Simulation summary

## Nb2Ni [I4/mcm], (100) surface, 9.2 Å film
r2SCAN meta-GGA results
mean nearest-neighbour (NN) spacing: 2.533 angstrom
distance between the top and bottom atomic planes of the slab: 7.612 angstrom
shortest interatomic distance: 2.428 angstrom